Formula  Symmetry  Case  Method  Remark  Result  expt.
GeSi2  P-3m1  at 1 GPa  HSE06  -  calculated min. direct gap 1.993 eV  -
InGa3Te3S  P3m1  -2% isotropic strain within the (0001) plane  SCAN+rVV10  -  energy relative to the unstrained structure 5.561 meV/atom; mean in-plane normal stress in the tension-positive convention -2.014 GPa  -
FeMn2Pt2Ni4  Immm  -  r²SCAN  not the ground state; doubtful  volume 13 Å³/atom  -
La2CdCuSi2  P-6m2  -  PBEsol  -  volume 22 Å³/atom  -
ordered CaAs0.25P2.75  P1  +1% isotropic strain within the (100) plane  HSE06  -  calculated min. direct gap 1.932 eV  -
Ni5Ge  Cmmm  -  vdW-DF-cx+SOC  -  net magnetic moment μ 0.1 μ_B/atom  -
ordered In0.2Ga0.8P  R3m  -  PBEsol  -  hole effective mass mh* harmonically averaged over directions 0.250 m0  -
CsVI3  P63/mmc  -  SCAN+rVV10  not the ground state  net magnetic moment μ 0.6 μ_B/atom  -
Li2InBiTe4  P2/m  -  PET-OMAD-S (machine-learned potential)  -  bulk modulus B 32 GPa  -
Mg2ScTaO6  R3  -0.75% isotropic strain within the (0001) plane  HSEsol  -  calculated band gap 6.0 eV  -
HfSn3SSe7  P3m1  +1.2% isotropic strain within the (0001) plane  r²SCAN+D3(BJ)  -  unit-cell edge length a 3.831 Å; lattice parameter c 24.55 Å; crystal density 5.957 g/cm3; mean nearest-neighbor separation 2.691 Å; shortest bond length from Hf to its first coordination sphere 2.685 Å; first-shell Hf bond distance (max.) 2.686 Å  -
c-ZrO2  -  -  r²SCAN+D3(BJ)  -  εs 38  static permittivity 29.3 (cubic)